Within ωB97M-V/SMD//B3LYP-D4 with no outer waters, aqueous [BF3(OH)]⁻ (tetrahedral, singlet) is found to have an intrinsic atomic orbital charge on B of 1.08 e, a mean intrinsic atomic orbital charge per F ligand of -0.55 e, an intrinsic atomic orbital charge on the hydroxide ligand of -0.44 e and an intrinsic atomic orbital charge on the most positive H of 0.399 e.